Computed values

Q: What does DD-r²SCAN + one-dimensional multiphonon theory with HSE06 coupling give for an oxygen-site vacancy in ceria (CeO2) (μ_tot(q = +2) = 0 μB, μ_tot(q = +1) = 1 μB) (remark: from an extrapolated curve; near or past the s-wave limit, so it only shows fast capture; such values missed their lab check badly, and real capture can be far faster)?
A: The direct multiphonon capture cross-section at 300 K (electron capture at charge +2) is 1.3e-13 cm².

Task: estimate the HSE06 result for a complex of an oxygen-site vacancy and barium on the hafnium site in monoclinic HfO2 (charge +1, spin 1/2, on the O site with 3 Hf at a mean 2.08 Å, about C1 symmetry, nucleus: O with 3 Hf at 2.05 to 2.18 Å and 1 O at 2.31 Å, 2.31 Å from the atom with the most spin) (remark: this charge is never the stable one).
Answer: net p spin on the atom (in its PAW sphere) 0.201 electrons

Task: estimate the DD-PBE0 on HSE06 geometries result for Hf on Al's site next to a vacancy of N in wurtzite AlN (space group P63mc) (charge -1, spin 1/2, about C1 symmetry, nucleus: Al with 4 N at 1.87 to 1.90 Å, 3.32 Å from the atom with the most spin) (remark: the isotropic part lacks core polarization).
Answer: isotropic ²⁷Al hyperfine coupling a 9.04 MHz and axial ²⁷Al hyperfine coupling b (A∥ = a + 2b) 0.67 MHz

Q: What does r2SCAN give for a Ga atom (bonded to 5 O; 3.70 Å from the defect) at an O vacancy (charge +2; the missing O was bonded to 4 In; nearest metals In at 2.2 Å, In at 2.4 Å, In at 2.5 Å, In at 2.7 Å and In at 3.6 Å) in a-InGaZnO (In:Ga:Zn = 4:1:1) (remark: such values missed their lab check; a learned potential made the glass)?
A: The quadrupole coupling C_Q of ⁷¹Ga is 11.7 MHz and the field-gradient asymmetry η is 0.67.

Q: What does HSE06 on r²SCAN geometries give for wurtzite CdS (P6₃mc) in which I replaces 6.25% of the S atoms, a dopant density of 1.2×10²¹ cm⁻³ (regular array of uncharged dopant atoms, r2SCAN+rVV10-optimized cell of the undoped host, spin-orbit effects omitted) (remark: not checked against measurements)?
A: The Fermi level above the conduction band edge (undoped host with as many electrons in jellium) is 1.424 eV.

Task: estimate the HSE06 on r²SCAN geometries result for an In atom (bonded to 5 O; 3.87 Å from the defect) at interstitial H (charge +1; as a hydroxyl; nearest metals Zn at 2.4 Å, In at 2.5 Å, Zn at 2.7 Å, In at 2.8 Å and Ga at 2.8 Å) in a-InGaZnO (In:Ga:Zn = 3:1:2) (remark: such values missed their lab check, which had only other elements; a learned potential made the glass).
Answer: quadrupole coupling C_Q of ¹¹⁵In -131 MHz

Q: What does r²SCAN+rVV10 give for N2 at the clean hexagonal La2O3(0001) surface (adsorbed without dissociation, 0.83/nm²)?
A: The shortest bond from adsorbate N to surface La is 2.94 Å and the largest change in N-N bond length on adsorption is 0.000 Å.

Task: estimate the r²SCAN+rVV10 result for a C atom (bonded to 3 H and C; one of 6 alike) of intact adsorbed Al(iBu)3 on hydroxylated α-Al2O3(0001) surface with 15.3 bridging OH groups per nm² (at a coverage of 0.73/nm²).
Answer: bond length C-H 1.09 Å, bond length C-C 1.53 Å and height above the adsorbate-free surface's top heavy atom 4.0 Å

Q: What does r2SCAN give for AlN (P63mc) at a doping level of 1.3×10²¹ cm⁻³ (2.78% substitution of Al by Pb) (periodic dopants in charge state q = 0, undoped lattice parameters from r2SCAN, w/o SOC) (remark: not checked against measurements)?
A: The shift on doping of the lowest level into which the valence band edge splits (minority spin) is -0.513 eV, the spectral weight of the lowest level into which the valence band edge splits (minority spin) is 10 %, the shift on doping of the second-lowest level into which the valence band edge splits (minority spin) is 0.026 eV and the spectral weight of the second-lowest level into which the valence band edge splits (minority spin) is 85 %.

Q: What does HSE06 give for a complex of oxygen on the carbon site and germanium on the silicon site in 4H-SiC (4H host, C-sublattice h site and Si-sublattice k site, +1 charge state, spin-1/2, near-Cs symmetry)?
A: The net spin on all the C atoms is 0.23 electrons, the net spin on all the Ge atoms is 0.43 electrons, the net spin on all the O atoms is 0.12 electrons and the net spin on all the Si atoms is 0.21 electrons.

Q: What does rev-vdW-DF2//r²SCAN+rVV10 give for the etch step *Ta + *OH + HF(g) + NH3(g) → *Ta-F + H2O(g) + NH3(g) (HF turning OH into H2O, with NH3 as the proton's relay) on OH-functionalized amorphous Ta2O5 at 4.7 OH/nm² (at a site with one Ta that starts bonded to O at 1.88, O at 1.89, O at 1.90, O at 1.91 and O at 2.05 Å, 1.27 nm² cell) (remark: not checked against measurements; one patch of a glass that a learned potential made; the surface is metastable, as it has a lower form)?
A: The co-adsorption energy of both molecules before reaction (negative if bound) is -1.54 eV, the reaction energy (from the separated reactants to the separated products) is -0.41 eV, the reaction energy (from the separated reactants to the separated products, at the best site found) is -0.53 eV and the reaction energy (from the separated reactants to the adsorbed products, before desorption) is -1.89 eV.

Q: What does PBEsol give for the band of the bend of SiH bonded to Ge and two Si (2 modes per cell) at the reacting site after the step Br* + H* → HBr(g) (at two bonded surface atoms (Ge-Br and Ge-H)) on otherwise H-terminated Si(110) (1.3 nm² per periodic cell) (remark: not checked against measurements; the product may have lower forms)?
A: The infrared intensity (per cell, field normal to the surface) is 1.1 km/mol.

Task: estimate the HSE06 result for a Si dangling bond with three N back-bonds and added OH near the Si3N4 interface on the polar faces of Al0.25Ga0.75N (Si3N4/Al0.25Ga0.75N interface #2 (N-polar, (000-1)), 1.0 Å on the amorphous Si3N4 side) (remark: one site in one model; the site was built around H, so may be tight; a lower structure may be missing; not checked against measurements).
Answer: passivation reaction energy (negative if exothermic) exchanging atoms with O2 molecules and H2 molecules (Fermi level at mid-gap of Al0.25Ga0.75N) -3.78 eV and passivation reaction energy (negative if exothermic) from H2O, releasing 1/2 H2 (Fermi level at mid-gap of Al0.25Ga0.75N) -1.17 eV

Q: What does r2SCAN give for Zr migration by the vacancy mechanism in OsAl (space group Pm-3m) (on Al's site, paired with a vacancy of Al) (remark: not checked against measurements; in the lowest pair an atom of Os has filled the Al vacancy and left its own site empty)?
A: The solute-vacancy binding energy (positive if they attract) is 0.24 eV.

Task: estimate the r²SCAN with a full core hole result for a hydroxyl's O at interstitial H (charge +1) in InGaZnO4 in the amorphous phase (remark: such values missed their lab check; a learned potential made the glass; some sites aren't minima in HSE06; some sites include a lasting rearrangement of the glass).
Answer: onset of the O K-edge absorption (where the cross-section reaches 0.25 Mb, with 1 eV broadening, calibrated to ZnO's measured peak, mean over the 12 sites where it's bonded to 1 In and 2 Zn) 533.68 eV, centroid of the O K-edge absorption (over 528 to 548 eV, with 1 eV broadening, calibrated to ZnO's measured peak, mean over 66 sites) 539.43 eV, centroid of the O K-edge absorption (over 528 to 548 eV, with 1 eV broadening, calibrated to ZnO's measured peak, lowest of 66 sites) 538.96 eV, centroid of the O K-edge absorption (over 528 to 548 eV, with 1 eV broadening, calibrated to ZnO's measured peak, highest of 66 sites) 540.09 eV and scatter (1σ) of the centroid of the O K-edge absorption (over 66 sites) 0.24 eV

Q: What does ωB97M-V//ωB97X-D3(BJ) give for the gas-phase protolysis TaH3Cp2 + CH3SH → TaH2(CH3S)Cp2 + H2 (remark: this method missed its lab check on activation energies)?
A: The activation enthalpy at 298 K (from separated reactants, singlet path) is 128.1 kJ/mol.

Task: estimate the r2SCAN result for a boron-on-nitrogen antisite in BN (space group #216) (μ_tot(q = 0) = 2 μB, μ_tot(q = -1) = 1 μB) (remark: the spin is unsure; from an extrapolated curve; such barriers missed their lab check, and real ones can be far lower).
Answer: classical capture barrier from the configuration-coordinate curves (electron capture at charge 0) 1.50 eV and classical capture barrier from the configuration-coordinate curves (hole capture at charge -1) 0.74 eV

Q: What does PBEsol give for ZrO2 in the tetragonal P42/nmc structure with La replacing 6.25% of the cations, charge-balanced by vacancies on 1.56% of the O sites (coherent with the (001) plane of the polar phase at 0% biaxial strain, in its own most stable orientation, one SQS supercell (Zr30La2O63)) (remark: the same calculation in r2SCAN+rVV10 missed its lab check)?
A: The energy relative to the polar Pca21 film is 6.4 meV per formula unit.

Task: estimate the ωB97M-V//ωB97X-D3(BJ) result for an intermediate of the gas-phase ligand exchange Ir(EtCp)(cod) + AlCl3 → Ir(cod)Cl + Al(EtCp)Cl2 (singlet, with both the old and the new bonds; cod: 1,5-cyclooctadiene) (remark: not checked against measurements).
Answer: enthalpy at 298 K relative to the separated reactants -22.3 kJ/mol

Task: estimate the DD-PBE0 on HSE06 geometries result for Li on Ga's site next to P on N's site in wurtzite GaN (space group P63mc) (charge +1, spin 1/2, about C1 symmetry, nucleus: Li with 3 N at 1.88 to 2.00 Å, 1 P at 2.28 Å and 3 Ga at 2.49 to 2.72 Å, part of the defect, 2.28 Å from the atom with the most spin) (remark: this charge is never the stable one).
Answer: isotropic ⁷Li hyperfine coupling a 8.63 MHz, axial ⁷Li hyperfine coupling b (A∥ = a + 2b) 1.08 MHz, quadrupole coupling eQVzz/h of ⁷Li -0.41 MHz and net spin on the atom (in its Voronoi cell) 0.019 electrons

Task: estimate the rev-vdW-DF2 result for the reaction HCOOH* → COOH* + H* on Rh(111) precovered with 1.9 (Cp) per nm² (1.57 nm² cell).
Answer: C-H distance in the transition state (breaking bond) 1.19 Å, magnitude of the transition state's imaginary frequency (rigid slab) 206 cm-1, net Bader charge on the adsorbate in the transition state -0.33 e and zero-point correction to the forward barrier -0.06 eV

Q: What does LAK on r²SCAN geometries give for a Ga atom (bonded to 4 O; 3.90 Å from the defect) at an O vacancy holding one H (charge +1; as H on metal; the missing O was bonded to 2 In and 2 Zn; nearest metals Zn at 2.0 Å, In at 2.1 Å, In at 2.1 Å, Ga at 3.7 Å and Ga at 3.7 Å) in amorphous In-Ga-Zn oxide (In:Ga:Zn = 5:1:6) (remark: such values missed their lab check; a learned potential made the glass; includes a lasting rearrangement of the glass)?
A: The quadrupole coupling C_Q of ⁷¹Ga is -14.1 MHz.

Q: What does PBEsol ΔSCF on r²SCAN geometries give for a W atom (bonded to 1 O at 2.31 Å and 8 W at 2.67 to 3.33 Å; 2.7 Å from the defect's centre; 0.3 Å outside the electrode's outer plane) at Si on Hf's site (2.8 Å into the monoclinic HfO2(010) from the electrode's outer plane) in a stack of W(110)/m-HfO2(010)/W(110) MIM stack (remark: atoms' shifts narrowly missed their lab check; one small model of the interface; includes a wider rearrangement of the stack; atoms move off their sites)?
A: The core-level W 4f binding-energy shift (relative to the same atom without the defect) is 0.23 eV, the initial-state part of the W 4f shift (relative to the same atom without the defect) is 0.34 eV and the final-state (screening) part of the W 4f shift (relative to the same atom without the defect) is -0.11 eV.

Q: What does PBEsol ΔSCF on r²SCAN+rVV10 geometries give for an F atom (bonded to Al of the surface; one of 2 alike) of reacted hexafluorobutadiene (split into 2 × F (on Al) and C4F4 (on Al)) on pristine Al(111) (at a coverage of 0.91/nm²) (remark: its lab check passed, but had no case like this; other products may be lower)?
A: The core-level F 1s binding energy (from the Fermi level, calibrated to one measured line) is 683.73 eV.

Task: estimate the HISS result for F_i in a-In-Ga-O (In:Ga = 2:1) (averaged across sites) (remark: a learned potential made the glass; not checked against measurements; a lower hop is often missed; one hop doesn't show how mobile it is).
Answer: lowest single-hop barrier (charge -1, F moves to another place) 1.01 eV

Task: estimate the r2SCAN result for oxygen in an interstitial position in Ta2C (space group #164) (preferred site, O with 4 Ta nearest neighbors, H2O as O source and H2 as by-product) (remark: not checked against measurements).
Answer: solution energy (without zero-point energy) 0.20 eV and solution energy (with zero-point energy) 0.02 eV

Q: What does r²SCAN with semicore states give for an O atom (bonded to 2 Ga and 1 Zn at 1.82 to 1.87 Å) in a-InGaZnO (In:Ga:Zn = 1:4:1) (non-defective cell, melt-quench realization 5) (remark: such values missed their lab check; a learned potential made the glass)?
A: The quadrupole coupling C_Q of ¹⁷O is 5.59 MHz.

Q: What does r2SCAN give for an O atom (neighbours Ga at 1.79 Å (which has 4 O), Ga at 1.87 Å (5 O), Ga at 2.02 Å (4 O); 2.72 Å from the defect) at an O vacancy holding one H (charge 0; as H on metal; the missing O was bonded to 3 Ga; nearest metals Ga at 1.5 Å, Ga at 1.7 Å, Ga at 2.7 Å, Ga at 2.8 Å and Ga at 3.4 Å) in Ga2O3 in the amorphous phase (remark: a learned potential made the glass; this form is never the stable one in HSE06)?
A: The net s spin on the atom (in its PAW sphere) is 0.006 electrons and the net p spin on the atom (in its PAW sphere) is 0.045 electrons.

Task: estimate the r²SCAN+rVV10 result for the reaction Mg-O + HF → Mg-F + H-O of one molecule with one Mg-O bond in MgAl2O4 glass (one representative bond (d = 2.09 Å), attacked Mg with 4 O neighbours, leaving O with 2 Al and 2 Mg neighbours at 84°, 102°, 129° to the bond, no molecule present) (remark: a learned potential made the glass).
Answer: Bader charge of the attacked Mg 1.69 e and Bader charge of the leaving O -1.66 e

Q: What does CCSD(T)//ωB97X-D3(BJ) give for the gas-phase dissociative ionization e⁻ + BCl2(dmae) → BCl(dmae) + Cl⁺ + 2 e⁻ (dmae: 2-dimethylaminoethoxo) (remark: not checked against measurements)?
A: The thermochemical threshold energy at 0 K is 18.05 eV.

Q: What does transition-state theory on RPBE give for one W atom adsorbed on two Pd monolayers grown pseudomorphically on Ru(0001) (remark: not checked against measurements; the added element's arrangement is assumed; the prefactor is assumed, and may be tenfold off)?
A: The rate per path of exchange with a surface atom (25 °C) is 9700 s⁻¹, the rate per path of exchange with a surface atom (100 °C) is 710000 s⁻¹, the rate per path of exchange with a surface atom (250 °C) is 1e+08 s⁻¹ and the rate per path of exchange with a surface atom (400 °C) is 1.8e+09 s⁻¹.

Q: What does binary-encounter-Bethe (BEB) theory on G0W0 levels//ωB97X-D3(BJ) give for gaseous YH(OiPr)2 (name: hydridodiisopropoxoyttrium) (remark: not checked against measurements)?
A: The total electron-impact ionization cross section at 70 eV is 26.5 Å², the total electron-impact ionization cross section at 100 eV is 25.9 Å², the total electron-impact ionization cross section at 200 eV is 20.6 Å², the total electron-impact ionization cross section at 500 eV is 12.2 Å² and the total electron-impact ionization cross section at 1000 eV is 7.38 Å².